First-principles data

Calculations on Bi1 K1 O6 Zr2 (C2/m) (biaxially strained by -0.75% in the (010) plane) with DFT-PBE yield a volume per atom of 18.5 Å3/atom.

With MEAM (force field), we obtain for Co5Cu3 (Fmm2) (-1.5% biaxial strain in the (010) plane) a volume per atom of 11.4 Å3/atom.

With DFT-r2SCAN, we obtain for K1 O6 Sc1 Ti2 (Amm2) a volume per atom of 11.8 Å3/atom.

With DFT-r2SCAN, we obtain for tetragonal Nb$_{5}$Ge$_{3}$ (biaxially strained by +1% in the (001) plane) a volume per atom of 17.0 Å3/atom.